* hexagonal tantalum disilicide in P6222, no. 180, C substituting for Si at the (0001) stacking fault, fault vector 1/6[2-1-10]: RPBE on r2SCAN geometries (remark: not checked against measurements) segregation energy at the site closest to the fault plane (negative = bound) -0.201 eV, E_seg at the most stable site near the fault, negative for binding -0.720 eV
* aqueous Si-N bond scission in Si(NH2)2(OH)-NHSiH3 (a cluster representing silicon nitride) by HF in the presence of H3O⁺, associative mechanism, 3 additional explicit waters, preformed etchant complex at 1 mol/L: PBE0-D3(BJ)/SMD//B3LYP-D4 (remark: this method missed its lab check) G_rel of the 4th TS (3 hydrogen transfers, 25 °C, zero at separated reactants) -74.9 kJ mol⁻¹, ΔG(separated reactants → adduct Int4) at 25 °C -126.3 kJ mol⁻¹, Gibbs energy change from the separated reactants to the fifth transition state (Si–N bond rupture) at 25 °C -99.9 kJ mol⁻¹, free energy of the product complex with respect to the isolated reactants at 25 °C -139.4 kJ mol⁻¹
* product complex of the gas-phase oxygen transfer MoO2I2 + CO → MoOI2 + CO2, multiplicity: singlet: ωB97X-D3(BJ) (remark: spin-contaminated) Mo–O separation for the bond that undergoes scission in the reaction 2.36 Å, Mayer bond order of the Mo–O bond broken in the reaction 0.15, d(C–O) for the bond formed by the reaction 1.18 Å, C-O Mayer bond order (bond formed by the reaction) 1.77
* bare tungsten(110), reaction MoO2Cl2 → MoO2Cl2* (between the inhibitors) at a full inhibitor layer of acetylacetone (enol) (bound by Hacac → C5H7O2* + ½ H2; 2.7 per nm²), 1.48 nm² slab cell, gas phase at 10 Pa: transition-state theory on optB88-vdW//r2SCAN+rVV10 (remark: not checked against measurements; from a constrained structure, not a true saddle; the top may be a constrained point on the way into the layer; with estimated vibrations) log₁₀ of the net reaction rate per surface site (s⁻¹) at 250 °C, side reactions ignored 0.0, log₁₀ of the net reaction rate per surface site (s⁻¹) at 400 °C, side reactions ignored -0.1, log₁₀ of the net reaction rate per surface site (s⁻¹) at 550 °C, side reactions ignored -0.2
* 3C-silicon carbide in F-43m, no. 216, gallium substituting for silicon (Ga_Si), charge state -1, free-carrier scattering neglected, defect concentration 1 × 10²⁰ cm⁻³: r2SCAN + T-matrix and Boltzmann transport (remark: this method missed its lab check on dopants that give free carriers; the defect's scattering is probably a little low; may not be converged in the phonon mesh) relative lowering of the 300 K lattice thermal conductivity 50 %, thermal resistivity increment ΔW (300 K) 1.9 m K/kW
* bare Si(100), with buckled dimers (p(2×2)), C atom (bonded to H and 2 C, and to Si of the surface; one of 2 alike) of intact adsorbed benzotriazole, coverage 0.85 per nm²: r2SCAN on r2SCAN+rVV10 geometries Q_Bader of C (ground state) -0.43 e, C Bader charge (core-hole state, incl. hole charge) -1.23 e, Bader electrons gained by the adsorbate upon core-hole creation (overestimates the charge transfer) 0.37, max–min spread in initial-state C 1s chemical shifts among like atoms 0.16 eV
* reaction Sc(Me-amd)* → Sc(CH3NC(CH3)NCH2)* + H* on Al/Sc-terminated Al3Sc(111), Me-amd: N,N'-dimethylacetamidinate: r2SCAN+rVV10//rev-vdW-DF2 (remark: this method puts whole depositions too far uphill) reaction energy with each species adsorbed separately 0.07 eV
* Si32C16O48H32 supercell representing OSG (SiCOH) with one CH2 bridge per three oxygen bridges, one triplet O2 molecule, at one cell's bottleneck, in a ring of 8 Si, 2 C and 6 O atoms, centred 1.67 Å from the nearest atom of the undisturbed glass, closest contact O to H 2.32 Å, at the transition state: r2SCAN+rVV10 (remark: the glass is a bond-switching model; the search can miss sites where the gas takes an electron or reacts) highest harmonic eigenfrequency of the guest with the glass immobilised 1630 cm-1, 2nd highest harmonic frequency from the guest-only partial Hessian 220 cm-1, 3rd highest harmonic frequency of the guest (host atoms fixed) 190 cm-1, 4th highest harmonic frequency of the guest (host atoms fixed) 110 cm-1, 5th highest harmonic frequency of the guest (host atoms fixed) 100 cm-1
* monoclinic hafnium oxide, sulfur substituting for oxygen (S_O), O sublattice position coordinated by 3 Hf atoms, mean separation 2.08 Å, total spin magnetization 0 μB (charge state 0), 1 μB (charge state -1): HSE06 + one-dimensional multiphonon theory (remark: from an extrapolated curve; near or past the s-wave limit, so it only shows fast capture; such values missed their lab check badly, and real capture can be far faster) direct MPE electron capture cross section at room temperature (initial charge 0) 2.7e-15 cm², direct MPE electron capture cross section at 150 K (initial charge 0) 8.5e-16 cm², direct MPE electron capture cross section at 450 K (initial charge 0) 5.2e-15 cm², direct multiphonon electron capture coefficient at room temperature for the defect in charge state 0 2.6e-08 cm³/s, local Arrhenius activation energy of the electron-capture cross-section σn at about 300 K, trap charge 0 before capture 0.05 eV
* the sublimation Al2(C5H9O2)2(C4H9)4(s) → Al2(C5H9O2)2(C4H9)4(g) (C5H9O2 has SMILES [O-]CC1CCCO1, C4H9 has SMILES [CH2-]C(C)C), molecular crystal, space group P-1, 1 formula unit per primitive cell: rev-vdW-DF2 (remark: this method missed its lab check on differences between like compounds; this functional's sublimation energies depend on the pseudopotentials) energy of sublimation in the static-lattice approximation 182.6 kJ mol⁻¹, ΔH_sub(298 K) estimated as ΔE_static − 2RT 177.6 kJ mol⁻¹, static sublimation energy without molecular relaxation 188.4 kJ mol⁻¹, molecular relaxation energy (gas-phase minimum minus isolated molecule at its crystal geometry) -5.8 kJ mol⁻¹
* gas-phase RhI(CO)3 fragmenting into Rh(CO)3 and atomic iodine: ωB97M-V//ωB97X-D3(BJ) (remark: not checked against measurements) bond strength (BDE, 0 K) 2.67 eV
* the gas-phase ion-pair formation e⁻ + PH2Cl → PHCl⁺ + H⁻ + e⁻: r2SCAN-D4//ωB97X-D3(BJ) (remark: not checked against measurements) thermochemical threshold at 0 K 11.70 eV
* gaseous Ta(NH2), name: amidotantalum: binary-encounter-Bethe (BEB) theory on Hartree-Fock orbitals with an ωB97M-V threshold (remark: not checked against measurements; its ionization threshold is unsure; Hartree-Fock's electronic state may differ from DFT's) total cross section for ionization by electron impact at 8 eV 0.334 Å², total cross section for ionization by electron impact at 10 eV 1.47 Å², total cross section for ionization by electron impact at 12 eV 2.61 Å², total cross section for ionization by electron impact at 15 eV 4.09 Å², total cross section for ionization by electron impact at 20 eV 5.99 Å², total cross section for ionization by electron impact at 30 eV 8.01 Å²
* thermal ALD of Mo3Si on Si-terminated Mo3Si(110) from Mo((CH3)3CN)2(N(CH3)2)2, then SiH3Cl, doses: 10 Pa for 2 s then 100 Pa for 10 s, with 5 s purges: a mean-field microkinetic model on rev-vdW-DF2 (worse than guessing on published processes) (remark: this model missed its lab check; growth from the precursor alone may be false; the model has no sink for the precursor's carbon, so any that stays limits growth; some by-products' volatility is assumed; saturation is unsure, as dense layers rebuild the surface; no growth of Mo3Si, with solid Si3N4 favoured; that may be false, as this functional puts deposition too far uphill) net GPC (Mo, 100 °C) 0.00 atoms/nm², net GPC (Si, 100 °C) 0.00 atoms/nm²
* α-quartz silica, fluorine–arsenic complex (F_O–As_Si), charge -1, spin 1/2, about C1 symmetry, nucleus: O with 2 Si at 1.61 Å, 3.53 Å from the atom with the most spin: HSE06 (remark: this charge is never the stable one) principal component of A(¹⁷O) with the smallest absolute value -3.66 MHz, ¹⁷O principal hyperfine coupling constant (middle by magnitude) -3.70 MHz, largest-magnitude principal value of the ¹⁷O hyperfine tensor -7.21 MHz, A_iso^core(¹⁷O) 0.73 MHz
* β-phase Si3N4(0001) with mixed surface termination, 6.0 NH2 plus 6.0 NH per nm², etch step (*N)2(*NH)SiF + H2O(g) → (*N)2SiF(OH)···*NH2 (H2O adding across the Si-N back bond (to *NH)), 1.50 nm² supercell: transition-state theory on r2SCAN+rVV10 (remark: this method missed its lab check on barriers) log10 of the rate per empty site in s⁻¹ for gas-phase reactant at 1 Torr crossing the barrier at 25 °C -18.4, log10 of the rate per empty site in s⁻¹ for gas-phase reactant at 1 Torr crossing the barrier at 250 °C -9.9, log10 of the rate per empty site in s⁻¹ for gas-phase reactant at 1 Torr crossing the barrier at 600 °C -5.2, log10 of the unimolecular rate constant in s⁻¹ at 25 °C, adsorbed state to transition state -15.2, log10 of the unimolecular rate constant in s⁻¹ at 250 °C, adsorbed state to transition state -4.0, log10 of the unimolecular rate constant in s⁻¹ at 600 °C, adsorbed state to transition state 1.9
* gaseous C5Me5, name: pentamethylcyclopentadienyl radical: ωB97M-V without VV10//ωB97X-D3(BJ) net dipole moment 0.09 D
* [NbO(OH)3(H2O)2](aq) + C5H8O2 ⇌ [NbO(C5H7O2)(OH)2(H2O)](aq) + 2 H2O, ligand, in any protonation state: acetylacetonate: ωB97M-V/SMD//B3LYP-D4 with no outer waters (remark: not checked against measurements, and ωB97M-V/SMD's mean absolute error on binding constants is 8.1 log units) logarithm of the equilibrium constant (log_10 K) at 25 °C 6.3, ΔrG° at 25 °C -36.1 kJ mol⁻¹
* bare Ru(0001) slab, one impact of a neutral 25 eV Ar atom, launched straight down at a 0 K slab, toward a spot 0.1 Å from the highest Ru atom, on a line 0.10 Å from a top Ru and 1.48 Å from another Ru 2.0 Å below the top: r2SCAN molecular dynamics (remark: not checked against measurements; one trajectory, not a mean) reflected Ar kinetic energy 7.12 eV, Ar energy retention on reflection 28.5 %, exit angle of the scattered Ar from the surface normal 10 °, θ_scat of reflected Ar (measured from the incident direction) 170 °
* gas-phase dissociative ionization e⁻ + Ti(vinyl)Cl3 → TiCl3⁺ + C2H3 + 2 e⁻: PBE0-D3(BJ)//ωB97X-D3(BJ) (remark: not checked against measurements) thermochemical threshold at 0 K 11.45 eV
* CO2 adsorbed on Si-terminated hexagonal MoSi2(10-11): rev-vdW-DF2 change in zero-point energy upon adsorption 0.02 eV, q_ads (Bader) -1.57 e, ΔΦ_ads at an area of 1.07 nm² per adsorbate 0.22 eV, upper end of the adsorbate's harmonic vibrational spectrum 1275 cm-1
* P at the Σ3 (111)[1-10] STGB in bcc Mo, 1.45 solutes per nm² of boundary: RPBE (remark: the same calculation in r2SCAN missed its lab check) minimum segregation energy over all sites, relative to the most stable bulk Mo site (negative if bound) -1.64 eV
* amorphous In-Ga-Zn oxide (In:Ga:Zn = 2:2:1), O atom (bonded to 2 Ga and 1 Zn at 1.86 to 2.01 Å) (the lower in coupling of 2 such), defect-free, quenched sample 1: LAK on r2SCAN geometries (remark: such values missed their lab check; a learned potential made the glass) C_Q (e²qQ/h) of ¹⁷O 4.91 MHz
* amorphous InGaZnO4 generated with a cooling rate of 270 K/ps, H atom (neighbours Ga at 1.61 Å (which has 3 O), Ga at 1.75 Å (4 O); nearest O at 2.67 and 2.72 Å) at an O vacancy holding one H (charge +1; as H on metal; the missing O was bonded to 1 In and 2 Ga; nearest metals Ga at 1.8 Å, Ga at 2.0 Å, In at 2.5 Å, In at 3.2 Å and Zn at 3.2 Å): HSE06 on r2SCAN geometries (remark: such values missed their lab check, which had only other elements; a learned potential made the glass; includes a lasting rearrangement of the glass) ²H QCC (C_Q) 0.090 MHz, quadrupole asymmetry parameter η 0.31
* O/1H-MoS2 (one O atom, pristine free-standing monolayer): r2SCAN+rVV10 (remark: bonds of the sheet break open) zero-point correction to the barrier to pass through the sheet from where it lands -0.01 eV
* Rh(acac)(cod) adsorbed on Rh(111) precovered with 5.1 H per nm², 1.57 nm² cell, acac: acetylacetonate, cod: 1,5-cyclooctadiene: rev-vdW-DF2 (remark: this method missed its lab check on clean surfaces) adsorption energy E_ads (negative = bound) -2.59 eV, E_ads − E_ads(clean surface), positive if weaker 0.09 eV
* elementary step TiCl4* → TiCl3* + Cl* on the Al-terminated (110) surface of γ-TiAl: harmonic transition-state theory on rev-vdW-DF2 (remark: this method missed its lab check on barriers) log10 of the forward rate constant in s⁻¹ at 200 °C 7.4, log10 of the forward rate constant in s⁻¹ at 300 °C 8.4, log10 of the forward rate constant in s⁻¹ at 400 °C 9.2, log10 of the reverse rate constant in s⁻¹ at 300 °C, per site at unit coverages 11.5, log10 of the reactive uptake coefficient per gas-surface collision at T = 300 °C 0.0
* Y-doped rutile TiO2 with 2 Y replacing Ti and 1 O vacancy per 8 formula units, lowest-energy configuration found, (110) film under +2% biaxial strain, space group Imm2, ideal rutile axes with a ≤ b: PBEsol on r2SCAN+rVV10 geometries (remark: not checked against measurements; for one orientation of the dopants) average oxygen Born charge along a -2.63 e, ⟨Z*bb⟩ of O -2.63 e, mean Born effective charge Z*cc of O -3.01 e
* gaseous AlOBr, name: bromooxoaluminium: ωB97M-V//ωB97X-D3(BJ) Al 3s contribution to the orbital occupied by the extra electron at the optimized anion geometry 42 %, O 2p contribution to the orbital occupied by the extra electron at the optimized anion geometry 19 %, Al 3p contribution to the orbital occupied by the extra electron at the optimized anion geometry 16 %, Br 4p contribution to the orbital occupied by the extra electron at the optimized anion geometry 13 %, residual weight of the relaxed anion's extra-electron orbital after projecting out the occupied free-atom shells 9 %, root-mean-square radius of the excess electron's orbital at the optimized anion geometry 2.1 Å
* twin boundary in TaN (WC-type, twin plane (33-62)): r²SCAN (remark: not checked against measurements) grain boundary formation energy 2.884 J/m², excess volume per unit area 0.61 Å
* SiHF on Ni/Si-terminated NiSi(111): rev-vdW-DF2 q_ads (Bader) 0.00 e, ΔΦ_ads at an area of 1.16 nm² per adsorbate 0.21 eV, upper end of the adsorbate's harmonic vibrational spectrum 2092 cm-1
* amorphous In-Ga-Zn oxide (In:Ga:Zn = 3:1:2), O atom (bonded to 2 In, 1 Ga and 1 Zn; to 1 In, 1 Ga and 1 Zn without the defect; 2.99 Å from the defect) at interstitial H (charge +1; as a hydroxyl; nearest metals In at 2.6 Å, In at 2.7 Å, In at 2.8 Å, Ga at 2.8 Å and In at 2.9 Å): r²SCAN (remark: not checked against measurements; a learned potential made the glass; without the cell's charged background, about 0.2 eV higher per unit of positive charge; with the core hole its sign may differ) initial-state O 1s core-level binding energy shift relative to the O average in the defect-free film 0.33 eV, ΔEB(O 1s, initial state) with respect to the same site in the defect-free cell 0.32 eV